Calculated properties

Q: What does DFT-PBEsol give for BaInPtZn in R3m, No. 160?
A: The resistivity ρ at 300 K is 32 μΩ·cm.

Q: What does DFT-r2SCAN give for La2O2Se in P-3m1 (at 0.5 GPa)?
A: The change in cell volume is -0.499 %.

Task: estimate the DFT-HSE06 result for CuInPdY in F-43m, No. 216.
Answer: average DOS within approximately ±0.2 eV of the Fermi level 0.479 states/eV per atom, average Fermi velocity 6.575 10⁵ m/s, modulus of rigidity (Hill average) 26.00 GPa, polycrystalline Young's modulus (Hill) 71.57 GPa, stiffness matrix element C11 131.4 GPa and stiffness matrix element C12 78.61 GPa

Task: estimate the HISS+SOC result for AlBa2Ca in P4/mmm, No. 123 (on the lattice of Sr2CaAl) (remark: doubtful).
Answer: average Fermi velocity 3.839 10⁵ m/s

Task: estimate the DFT-r2SCAN result for CuNiRhZr in Pmmm, No. 47 (+3% uniaxial strain along [001]) (remark: without LO-TO splitting).
Answer: highest-frequency Γ mode without LO–TO splitting 226 1/cm

Task: estimate the WC result for GaPO4 (gallium phosphate) in I-4, No. 82.
Answer: formation energy -2.1 eV atom⁻¹
In the lab, GaPO4 (trigonal, P3121) shows a formation enthalpy of -1413 kJ/mol, or -2.441 eV/atom.

Task: estimate the DFT-r2SCAN result for MgCu4P2 in P42/mnm (-1.6% biaxial strain in the (001) plane) (remark: without LO-TO splitting).
Answer: highest-frequency Γ mode without LO–TO splitting 377 1/cm

Q: What does rev-vdW-DF2 give for Ba2Br5 in Ibam, No. 72 (-2.25% biaxial strain in the (001) plane, other dimensions held)?
A: The average DOS within approximately ±0.4 eV of the Fermi level is 0.269 states/eV per atom, the strain energy E_s is 7.140 meV per atom and the average in-plane stress (tensile positive) is -1.623 GPa.

Task: estimate the PET-OMat-S (machine-learned potential) result for NaAg3TiS4 in P-43m.
Answer: formation energy -0.7 eV atom⁻¹

Task: estimate the vdW-DF-cx result for AsGa2InN2 in P3m1, No. 156 (at 15 GPa).
Answer: atomic volume 15 Å³ per atom

Q: What does DFT-r2SCAN give for RbK5P2 in P3m1 (+1.5% biaxial strain in the (0001) plane) (remark: without LO-TO splitting)?
A: The highest-frequency Γ mode without LO–TO splitting is 176 1/cm.

Q: What does DFT (LDA) give for GeIn2Te4 in R-3m (remark: without LO-TO splitting)?
A: The highest-frequency Γ mode without LO–TO splitting is 161 1/cm.

Q: What does DFT-PBEsol give for AgCd2AlTe4 in I-42m (at 1.5 GPa)?
A: The minimum optical phonon frequency ω_min at the Γ point (imaginary modes negative) is 26.28 1/cm.

Task: estimate the GAM result for monoclinic indium germanate (+1% biaxial strain in the (001) plane).
Answer: strain energy E_s 1.232 meV per atom and average in-plane stress (tensile positive) 1.705 GPa

Q: What does DFT (LDA) give for Ga3InNSb3 in P3m1, No. 156?
A: The calculated VBM–CBM gap is 0.0 eV.

Q: What does HLE17 give for Fr2MoOBr5 in I4mm (on the lattice of Fr2MoOCl5)?
A: The net spin moment is 0.1 Bohr magnetons per atom.

Q: What does MACE-MPA-0 (machine-learned potential) give for TaPt6Al in P4/mmm?
A: The bulk modulus B is 256 GPa.

Q: What does TASK give for GaIn2P3 in I-4m2, No. 119 (at 4 GPa)?
A: The calculated VBM–CBM gap is 2.2 eV.

Q: What does HSE06+D3(BJ) give for ordered HgBr0.5I0.5 in P4_2cm, No. 101 (on the lattice of Au2BrI) (remark: doubtful: it relaxed to a cell whose proportions differ from the given one's by over 8%)?
A: The minimum optical phonon frequency ω_min at the Γ point (imaginary modes negative) is -85.84 1/cm.

Q: What does MACE-MPA-0 (machine-learned potential) give for AlAs3N4 in R3m, No. 160?
A: The minimum optical phonon frequency ω_min at the Γ point (imaginary modes negative) is -28.05 1/cm.

Task: estimate the DFT-HSE06 result for ZrO2 (zirconia) in C2/m, No. 12.
Answer: calculated VBM–CBM gap 6.0 eV
Experimentally, ZrO2 (phase not stated) has a band gap of 5.8 eV (gate oxide).

Task: estimate the PET-MAD-S 1.6 (machine-learned potential) result for HfTiAu2 in P4mm.
Answer: bulk modulus B 134 GPa

Q: What does DFT-PBEsol give for I6Na2PbSr in R3, No. 146?
A: The directionally averaged hole effective mass (harmonic mean) is 1.618 mₑ, the modulus of rigidity (Hill average) is 5.02 GPa, the polycrystalline Young's modulus (Hill) is 13.62 GPa, the stiffness matrix element C11 is 21.12 GPa and the stiffness matrix element C12 is 12.31 GPa.

Task: estimate the MACE-MPA-0 (machine-learned potential) result for FeP2PtSr in I-4m2, No. 119.
Answer: stiffness matrix element C44 18.12 GPa, Poisson's ratio (Voigt–Reuss–Hill average) 0.316, longitudinal wave velocity of the polycrystalline aggregate 3.852 km s⁻¹, S-wave velocity of the polycrystalline material 1.997 km s⁻¹ and Debye temperature from elastic wave velocities 252.2 K